Calculations on the gas-phase dissociative electron attachment e⁻ + SnMe3(O2CH) → SnMe3 + O2CH⁻ with r2SCAN-D4//ωB97X-D3(BJ) (remark: not checked against measurements) yield a thermodynamic threshold (T = 0 K) of 0.73 eV.

With PBE0-D3(BJ)//ωB97X-D3(BJ), we obtain for the dissociative attachment process e + IrOI2 → I + IrOI⁻ in the gas phase (remark: not checked against measurements; includes a large, rough spin-orbit shift; a ground state's spin is unsure) a thermodynamic threshold (T = 0 K) of -0.24 eV.

Calculations on dissociative ionization of gaseous Fe(CO)2(NO) by electron impact to give Fe(CO)(NO) + CO⁺ + 2 e⁻ with B2GP-PLYP-D3(BJ)//ωB97X-D3(BJ) (remark: not checked against measurements) yield a thermodynamic threshold (T = 0 K) of 15.44 eV.

Calculations on electron-impact cracking of Mo(OH)3 gas to Mo(OH)2⁺ + OH + 2e⁻ with r2SCAN-D4//ωB97X-D3(BJ) (remark: not checked against measurements) yield a thermodynamic threshold (T = 0 K) of 11.42 eV.